DFT results

YPdAuSi₂ in I-4m2, no. 119 by r²SCAN => mean Bader charge (Y) 1.77 e, mean Bader charge (Pd) -0.71 e, mean Bader charge (Au) -1.08 e, mean Bader charge (Si) 0.01 e
Ag₅Sn₃ in Cmcm, no. 63 by r²SCAN => computed band gap with spin-orbit coupling 0.00 eV
Nb₂WRh₉ in P4/mmm, no. 123 by r²SCAN => permittivity at 633 nm (ε1) 8.1, permittivity at 633 nm (ε2) 44
NaMgNpCl₆ in P-31c, no. 163 by r²SCAN+rVV10 shifted to the HSE06 gap => refractive index at long wavelengths 1.69, electronic permittivity 2.86, refractive index at 589 nm 1.71, birefringence at long wavelengths 0.047, birefringence at 589 nm 0.053, Abbe number 45
MgPd₂PtO₆ in Cmmm, no. 65 by r²SCAN => energy above hull 39 meV/atom, cohesive energy 4.32 eV/atom, density 7.93 g/cm³, formation energy with spin-orbit coupling -1.063 eV/atom
Ba₂MgS₂Cl₂ in I4/mmm, no. 139 by r²SCAN+rVV10 => nearest neighbours (Mg–S) 2.46 Å, nearest neighbours (Mg–Cl) 2.82 Å, nearest neighbours (Ba–Cl) 3.13 Å
La₂Pt₄GaSi₃ in P-4m2, no. 115 by r²SCAN => states at the Fermi level per eV per atom of its element (La 5d) 0.68, states at the Fermi level per eV per atom of its element (La 4f) 0.074, states at the Fermi level per eV per atom of its element (Pt 5d) 0.30, states at the Fermi level per eV per atom of its element (Ga 4s) 0.032, states at the Fermi level per eV per atom of its element (Ga 4p) 0.45, states at the Fermi level per eV per atom of its element (Si 3p) 0.38
Tl₂GaTiCl₆ in P-1, no. 2 by HSE06 => sizes of the largest moments within atomic spheres (Ti) 0.82 μB
C₂₈H₁₆Cd₂N₄O₈ in P-1, no. 2 by r²SCAN+rVV10 => formation energy -0.28 eV per atom
AlB2-type HfB₂ in P6/mmm, no. 191 by r²SCAN => field gradient Vzz (Hf) 10.6 ×10²¹ V/m², field gradient's asymmetry (Hf) 0.00, quadrupole coupling size (Hf) 866 MHz, highest NQR line (Hf) 186 MHz, field gradient Vzz (B) 0.06 ×10²¹ V/m², field gradient's asymmetry (B) 0.00
YHfFe₁₀ in Pmmm, no. 47 by r²SCAN => states at Fermi level with spin-orbit coupling 0.53 per eV per atom, cohesive energy with spin-orbit coupling 4.68 eV/atom
C₇H₃F₃O₂ in P2₁/c, no. 14 by r²SCAN+rVV10 => hole mass (at 11° from c) 2.9 m_e, hole mass (at 11° from the normal to the bc plane) 5.2 m_e, hole mass (along b) 30 m_e
La₅Pt₂Ge₅ in C2/m, no. 12 by r²SCAN => shear modulus 29.1 GPa, Young's modulus 77.0 GPa, Poisson ratio 0.32, density 7.88 g/cm³, hydrostatic bulk modulus 69.6 GPa, universal anisotropy index 0.65
CrAlSi in Fdd2, no. 43 by r²SCAN (remark: metallic, and in good metals electrons carry most of the heat) => bulk over shear modulus 1.45, longitudinal sound speed 8.30 km/s, transverse sound speed 4.98 km/s, mean sound speed 5.50 km/s, Debye temperature 702 K, minimum lattice thermal conductivity 1.9 W/(m K)
Sc₃In₂Ga in P4/mmm, no. 123 by r²SCAN => states at the Fermi level per eV per atom of its element (Sc 3d) 0.83, states at the Fermi level per eV per atom of its element (In 5s) 0.022, states at the Fermi level per eV per atom of its element (In 5p) 0.21, states at the Fermi level per eV per atom of its element (Ga 4s) 0.031, states at the Fermi level per eV per atom of its element (Ga 4p) 0.19
LaF₃ in Pnma, no. 62 by r²SCAN shifted to the HSE06 gap => refractive index at 589 nm (along a) 1.59, refractive index at 589 nm (along b) 1.58, refractive index at 589 nm (along c) 1.56 [experimental value: LaF3 (P-3c1): refractive index 1.592 (single crystal, at 1064 nm, in the basal plane, 300 K), refractive index 1.6095 (at 435.83 nm, along c)]
Rh4IrPt7 in P-3m1 by r²SCAN => electrons per atom (filled shells, Rh 4d) 8.2, band centre from the Fermi level (filled shells, Rh 4d) -2.81 eV, electrons per atom (filled shells, Ir 5d) 7.8, band centre from the Fermi level (filled shells, Ir 5d) -3.56 eV, electrons per atom (filled shells, Pt 5d) 8.9, band centre from the Fermi level (filled shells, Pt 5d) -3.77 eV
K₃Na₂AlF₉ in P-3m1, no. 164 by r²SCAN => states at the Fermi level 0.24 per eV per atom
Mg6AuGa in I4/mmm by r²SCAN => states at the Fermi level 0.34 per eV per atom
BaTaP in P4/nmm, no. 129 by r²SCAN+rVV10 => mean Bader basin volume (Ba) 41.2 Å³, mean Bader basin volume (Ta) 16.8 Å³, mean Bader basin volume (P) 27.3 Å³
Mn₃Al₄Cr₂O₁₂ in C2/m, no. 12 by r²SCAN+U => electrons per atom (filled shells, Mn 3d) 5.2, band centre from the valence band top (filled shells, Mn 3d) -1.98 eV, electrons per atom (filled shells, Al 3p) 0.7, band centre from the valence band top (filled shells, Al 3p) -4.87 eV, electrons per atom (filled shells, Cr 3d) 4.1, band centre from the valence band top (filled shells, Cr 3d) -2.16 eV
CaAu₅Zn in I-4m2, no. 119 by r²SCAN => unscreened plasma energy of free electrons 5.16 eV, least unscreened plasma energy over polarisations 4.78 eV, plasmonic quality −ε1/ε2 at 633 nm 0.62, sunlight absorbed by an opaque piece 31 %, daylight through a 10 nm film 29 %, width of hyperbolic range 0.00 eV
Tl₃In₃USe₈ in R-3m, no. 166 by r²SCAN+rVV10 => computed band gap 0.19 eV
LaIr2GaP in P4/nmm by r²SCAN => wavelength (dip in reflectance) 430 nm, reflectance (dip in reflectance) 42 %